Simulation summary

Compound, Space group, Case, Theory, Smallest ħω of the three localized He modes in a rigid host lattice [meV], Energy quantum of the second-highest of the three localised helium vibrations with the host held fixed [meV], Highest vibrational mode energy ħω of He (host atoms fixed) [meV]
Cu, Fm-3m, "He trapped at a vacancy, He next to 12 Cu", r²SCAN, 47, 47, 47